Simulation summary

| crystal | symmetry | case | method | remark | result |
|---|---|---|---|---|---|
| molybdenum thallium telluride Mo₃TlTe₃ | P6₃/m | Te_Tl[0], 28-atom cell | PBEsol | doubtful: the moment doesn't fit the electron count, so bands are partly filled on this k-mesh | calculated E_LUMO − E_HOMO 0.000 eV |
| WMoS2Te2 | P3m1 | N substituting for S (next to 3 Mo), 1 in 8 | LDA | - | calculated E_LUMO − E_HOMO 0.000 eV |
| Te₆O₁₁Br₂ | Cmcm | Oᵢ[0], 38-atom cell | HSE06@PBE | - | calculated E_LUMO − E_HOMO 2.453 eV; net spin magnetic moment per cell 2 μ_B; largest local spin magnetic moment μ_spin 0.806 μ_B |
| In4GaP4As | Cm | neutral As-on-P antisite (site 1 of 4), 30-atom cell | LDA | - | calculated E_LUMO − E_HOMO 0.000 eV |
| TaK₂SbO₆ | P4/mmm | N_O (next to 1 Sb and 1 Ta), 16.7% N | TPSS | doubtful: the cell's symmetry or starting geometry may have kept it from a lower structure | calculated E_LUMO − E_HOMO 0.000 eV |
| ordered Ga₀.₅Al₀.₅N | P3m1 | v_Al[0], 36-atom cell | PBEsol | doubtful | calculated E_LUMO − E_HOMO 0.138 eV |
| TiMgGeO₅ | Amm2 | Cu_Mg (site 2 of 2), 1 in 6 | PBE0 | - | calculated E_LUMO − E_HOMO 4.405 eV; net spin magnetic moment per cell 1 μ_B; largest local spin magnetic moment μ_spin 0.745 μ_B |
| Mg4SiGe | P4/mmm | neutral Mg-on-Si antisite, 24-atom cell | LAK | - | calculated E_LUMO − E_HOMO 0.000 eV |
| zinc-blende InSb | F-43m | Sn substituting for Sb, 1 in 16 | r²SCAN | - | calculated E_LUMO − E_HOMO 0.000 eV |
| KMo3Se3 | P63/m | - | PBEsol | - | calculated E_LUMO − E_HOMO 0.000 eV |
| AlGa₇N₂P₆ | R3m | Zn_Ga (site 2 of 7), 14.3% Zn | revPBE | - | calculated E_LUMO − E_HOMO 0.000 eV |
| Al₆PAs₃Sb₂ | Cm | v_As[0] (site 2 of 3), 36-atom cell | HSE03 | - | calculated E_LUMO − E_HOMO 0.163 eV; largest local spin magnetic moment μ_spin 0.068 μ_B |
| ordered Si₀.₅Ge₀.₅ | P3m1 | P_Si (site 4 of 6), 1 in 18 | HSE06 | doubtful: the step to a band edge, which was taken from another method's bands, may not hold here | calculated E_LUMO − E_HOMO 0.000 eV |
| indium gallium aluminum nitride InGaAlN₃ | P3m1 | Ge_Ga (site 2 of 2), 25% Ge | WC | - | calculated E_LUMO − E_HOMO 0.000 eV |
| indium gallium aluminum arsenide In₂GaAlAs₄ | R3m | - | PBEsol | - | calculated E_LUMO − E_HOMO 0.045 eV |
| gallium arsenide | I4̄m2 | under +1% of biaxial strain in the (001) plane | LDA | - | calculated E_LUMO − E_HOMO 0.099 eV |